Simulation summary

| Crystal | Symmetry | Case | Method | Remark | Result |
|---|---|---|---|---|---|
| Ge | Fd-3m, #227 | in shear on (110) along [001], other stresses relaxed | GGA-PBEsol | - | true shear stress at a shear strain of 1.4% 0.82 GPa; true shear stress at a shear strain of 3.5% 2.05 GPa; true shear stress at a shear strain of 7% 4.02 GPa; true shear stress at a shear strain of 10.5% 5.81 GPa; true shear stress at a shear strain of 14% 7.57 GPa; true shear stress at a shear strain of 17.5% 8.91 GPa |
| PtAl2 | Fm-3m, #225 | fluorite-type structure, in shear on (001) along [100], other stresses relaxed | r²SCAN | - | true shear stress at a shear strain of 1.4% 0.72 GPa; true shear stress at a shear strain of 3.5% 1.73 GPa; true shear stress at a shear strain of 7% 2.83 GPa; true shear stress at a shear strain of 8.8% 3.29 GPa |
| TiN | Fm-3m, #225 | in shear on (001) along [110], other stresses relaxed | GGA-PBEsol | - | true shear stress at a shear strain of 21% 32.4 GPa; true shear stress at a shear strain of 24.5% 35.2 GPa; true shear stress at a shear strain of 28% 36.3 GPa; true shear stress at a shear strain of 31.5% 35.8 GPa; true shear stress at a shear strain of 35% 33.6 GPa |
| SiC | P6_3mc, #186 | 4H polytype, in shear on (0001) along [2-1-10], other stresses relaxed | GGA-PBEsol | - | true shear stress at a shear strain of 21% 26.6 GPa; true shear stress at a shear strain of 24.5% 28.7 GPa; true shear stress at a shear strain of 28% 29.9 GPa; true shear stress at a shear strain of 29.9% 29.9 GPa; true shear stress at a shear strain of 31.5% 29.8 GPa; true shear stress at a shear strain of 32.4% 29.7 GPa |
| AlN | P6_3mc, #186 | ordered substitutional alloy with Mn occupying 1/8 of the Al sites, wurtzite structure, neutral Al7MnN8 cell of symmetry P3m1, in shear on (10-10) along [-12-10], other stresses relaxed | r²SCAN | - | true shear stress at a shear strain of 1.4% 1.08 GPa; true shear stress at a shear strain of 3.5% 2.88 GPa; true shear stress at a shear strain of 7% 6.32 GPa; true shear stress at a shear strain of 10.5% 9.51 GPa; true shear stress at a shear strain of 14% 12.2 GPa; true shear stress at a shear strain of 17.5% 14.0 GPa |
| SiO2 | P3_121, #152 | α-quartz structure, in shear on (10-11) along [-12-10], other stresses relaxed | GGA-PBEsol | the indices depend on the axes' setting, which may be turned 180° about c from the usual one | true shear stress at a shear strain of 21% 10.8 GPa; true shear stress at a shear strain of 24.5% 12.7 GPa; true shear stress at a shear strain of 28% 14.8 GPa; true shear stress at a shear strain of 31.5% 16.5 GPa; true shear stress at a shear strain of 33.2% 17.2 GPa; true shear stress at a shear strain of 35% 17.5 GPa |
| WSi2 | I4/mmm, #139 | C11b structure, in shear on (001) along [110], other stresses relaxed | r²SCAN | - | true shear stress at a shear strain of 1.4% 3.09 GPa; true shear stress at a shear strain of 3.5% 7.71 GPa; true shear stress at a shear strain of 7% 15.2 GPa; true shear stress at a shear strain of 10.5% 22.0 GPa; true shear stress at a shear strain of 14% 28.0 GPa; true shear stress at a shear strain of 17.5% 33.1 GPa |
| Si | Fd-3m, #227 | in shear on (111) along [11-2], other stresses relaxed | GGA-PBEsol | - | true shear stress at a shear strain of 1.4% 0.74 GPa; true shear stress at a shear strain of 3.5% 1.78 GPa; true shear stress at a shear strain of 7% 3.31 GPa; true shear stress at a shear strain of 10.5% 4.50 GPa; true shear stress at a shear strain of 14% 5.33 GPa; true shear stress at a shear strain of 17.5% 5.98 GPa |
| ZnO | P6_3mc, #186 | wurtzite structure, in shear on (11-20) along [0001], other stresses relaxed | RPBE | - | true shear stress at a shear strain of 21% 7.71 GPa; true shear stress at a shear strain of 24.5% 8.89 GPa |
| RuAl | Pm-3m, #221 | under a constant hydrostatic pressure of 8 GPa, in shear on (110) along [001], other stresses relaxed, stress and strain counted from the hydrostatic state | GGA-PBEsol | - | true shear stress at a shear strain of 1.4% 2.10 GPa; true shear stress at a shear strain of 3.5% 5.20 GPa; true shear stress at a shear strain of 7% 10.1 GPa; true shear stress at a shear strain of 10.5% 14.3 GPa; true shear stress at a shear strain of 14% 17.6 GPa; true shear stress at a shear strain of 17.5% 19.9 GPa |
| CoSi2 | Fm-3m, #225 | fluorite-type structure, under a constant hydrostatic pressure of 8 GPa, in shear on (001) along [110], other stresses relaxed, stress and strain counted from the hydrostatic state | RPBE | - | true shear stress at a shear strain of 1.4% 1.30 GPa; true shear stress at a shear strain of 3.5% 3.24 GPa; true shear stress at a shear strain of 7% 6.19 GPa; true shear stress at a shear strain of 10.5% 8.40 GPa |
| Mo | Im-3m | in shear on (110) along [1-11], other stresses relaxed | r²SCAN | - | true shear stress at a shear strain of 1.4% 1.89 GPa; true shear stress at a shear strain of 3.5% 4.79 GPa; true shear stress at a shear strain of 7% 9.21 GPa; true shear stress at a shear strain of 10.5% 12.8 GPa; true shear stress at a shear strain of 14% 15.2 GPa; true shear stress at a shear strain of 17.5% 16.3 GPa |
| GaN | P63mc | ordered alloy with Al on 1 of 4 Ga sites, wurtzite structure, neutral Ga3AlN4 cell of symmetry P3m1, Al fills whole (0001) planes, in shear on (10-10) along [-12-10], other stresses relaxed | RPBE | - | true shear stress at a shear strain of 1.4% 1.50 GPa; true shear stress at a shear strain of 3.5% 3.72 GPa; true shear stress at a shear strain of 7% 7.27 GPa; true shear stress at a shear strain of 10.5% 10.5 GPa; true shear stress at a shear strain of 14% 13.4 GPa; true shear stress at a shear strain of 17.5% 15.7 GPa |
| Ir | Fm-3m, #225 | under a constant hydrostatic pressure of 4 GPa, in shear on (111) along [11-2], other stresses relaxed, stress and strain counted from the hydrostatic state | RPBE | past the first instability in r2SCAN | true shear stress at a shear strain of 12.2% 17.9 GPa; true shear stress at a shear strain of 14% 18.5 GPa; true shear stress at a shear strain of 15.1% 18.6 GPa; true shear stress at a shear strain of 17.5% 18.1 GPa |
| CaF2 | Fm-3m, #225 | fluorite-type structure, in shear on (111) along [11-2], other stresses relaxed | r²SCAN | past the first instability in r2SCAN | true shear stress at a shear strain of 28% 9.67 GPa |
| C | Fd-3m, #227 | under a constant hydrostatic tension of 2 GPa, in shear on (111) along [11-2], other stresses relaxed, stress and strain counted from the hydrostatic state | r²SCAN | - | true shear stress at a shear strain of 21% 82.9 GPa; true shear stress at a shear strain of 24.5% 89.6 GPa; true shear stress at a shear strain of 28% 94.3 GPa; true shear stress at a shear strain of 30.2% 96.2 GPa; true shear stress at a shear strain of 31.5% 96.1 GPa; true shear stress at a shear strain of 32.4% 94.6 GPa |
| La2O3 | P-3m1 | A-type structure, in shear on (11-20) along [0001], other stresses relaxed | r²SCAN | the indices depend on the axes' setting, which may be turned 180° about c from the usual one | true shear stress at a shear strain of 21% 5.83 GPa; true shear stress at a shear strain of 24.5% 5.98 GPa; true shear stress at a shear strain of 28% 6.13 GPa; true shear stress at a shear strain of 31.5% 6.23 GPa; true shear stress at a shear strain of 35% 6.25 GPa; true shear stress at a shear strain of 36.8% 6.18 GPa |
| Ta | Im-3m, #229 | under a constant hydrostatic pressure of 4 GPa, in shear on (112) along [-1-11], other stresses relaxed, stress and strain counted from the hydrostatic state | RPBE | - | true shear stress at a shear strain of 1.4% 0.79 GPa; true shear stress at a shear strain of 3.5% 1.98 GPa; true shear stress at a shear strain of 7% 3.81 GPa; true shear stress at a shear strain of 10.5% 5.23 GPa; true shear stress at a shear strain of 14% 5.95 GPa |
| Fe | Im-3m, #229 | in shear on (110) along [1-11], other stresses relaxed | RPBE | functionals differ widely for this metal | true shear stress at a shear strain of 19.2% 6.06 GPa; true shear stress at a shear strain of 21% 5.84 GPa |
| MgO | Fm-3m, #225 | in shear on (110) along [001], other stresses relaxed | r²SCAN | - | true shear stress at a shear strain of 1.4% 2.23 GPa; true shear stress at a shear strain of 3.5% 5.57 GPa; true shear stress at a shear strain of 7% 11.1 GPa; true shear stress at a shear strain of 10.5% 16.7 GPa; true shear stress at a shear strain of 14% 22.1 GPa; true shear stress at a shear strain of 17.5% 27.5 GPa |
| W | Im-3m, #229 | in shear on (123) along [11-1], other stresses relaxed | GGA-PBEsol | - | true shear stress at a shear strain of 21% 21.0 GPa; true shear stress at a shear strain of 24.5% 20.7 GPa; true shear stress at a shear strain of 28% 16.2 GPa |
| Ti | P6_3/mmc, #194 | in shear on (0001) along [2-1-10], other stresses relaxed | GGA-PBEsol | in r2SCAN the structure is unstable, or nearly so, even before it's strained; sensitive to the electronic smearing | true shear stress at a shear strain of 19.2% 5.06 GPa; true shear stress at a shear strain of 21% 4.83 GPa |
| AuAl2 | Fm-3m | fluorite-type structure, in shear on (001) along [100], other stresses relaxed | RPBE | - | true shear stress at a shear strain of 1.4% 0.66 GPa; true shear stress at a shear strain of 3.5% 1.55 GPa; true shear stress at a shear strain of 7% 2.84 GPa; true shear stress at a shear strain of 8.8% 3.15 GPa; true shear stress at a shear strain of 9.6% 3.18 GPa; true shear stress at a shear strain of 10.5% 3.21 GPa |
| GaAs | F-43m, #216 | in shear on (001) along [100], other stresses relaxed | GGA-PBEsol | - | true shear stress at a shear strain of 21% 9.51 GPa; true shear stress at a shear strain of 24.5% 10.0 GPa; true shear stress at a shear strain of 26.4% 10.1 GPa; true shear stress at a shear strain of 28% 10.0 GPa; true shear stress at a shear strain of 29.8% 9.71 GPa; true shear stress at a shear strain of 31.5% 8.86 GPa |